DFT results

According to r2SCAN, IrPt2Al2 (P-3m1) (remark: without LO-TO splitting) has a highest zone-center phonon frequency of 360 cm-1. At the r2SCAN level, tetragonal CsMg₄As₃ (P4/mmm, tetragonal) shows a hole mass (harmonic mean over directions) of 1.030 m_e. At the PBEsol level, CuPt-ordered In₀.₅Ga₀.₅As (R3m, rhombohedral) shows a lowest optical phonon at the zone centre (negative if imaginary) of 46.88 cm⁻¹, a mean lattice thermal conductivity at 300 K of 16.69 W/(m K), a lattice thermal conductivity across the c axis at 300 K of 17.09 W/(m K), a lattice thermal conductivity along the c axis at 300 K of 15.89 W/(m K) and a mean lattice thermal conductivity at 300 K with a single isotope of each element of 16.79 W/(m K). As measured, In0.5Ga0.5As (alloy, F-43m) has a thermal conductivity of 0.05 W/(cm K) (polycrystal, lattice part, minimum of the alloy series). At the PET-OMat-S (machine-learned potential) level, orthorhombic AlBP₂ (Pmn2₁, orthorhombic) shows a mean lattice thermal conductivity at 300 K of 54.83 W/(m K) and a mean lattice thermal conductivity at 300 K with a single isotope of each element of 55.54 W/(m K). According to MACE-MPA-0 (machine-learned potential), NbRuZn (P63/mmc) has a lowest optical phonon at the zone centre (negative if imaginary) of -79.09 cm⁻¹. At the PBEsol+DMFT level, rhombohedral ordered W₀.₅Mo₀.₅Se₂ (R3m, rhombohedral) shows a largest lasting moment of a d shell in the paramagnet of 0.000 μB and a largest instantaneous moment of a d shell of 1.756 μB. At the PET-OMat-S+D3(BJ) (machine-learned potential) level, rhombohedral K₃Ag₃Sb₂ (R3̄m, rhombohedral) shows a formation energy of -0.3 eV/atom. According to PBEsol, orthorhombic GeV₃C₃Sn (Amm2, orthorhombic) has a density of 5.466 g/cm³, a mean distance to the nearest neighbour of 2.030 Å, a lattice constant a of 3.284 Å, a lattice constant b of 6.998 Å, a lattice constant c of 10.05 Å and a mean distance from the V site to its first shell of neighbours of 1.934 Å.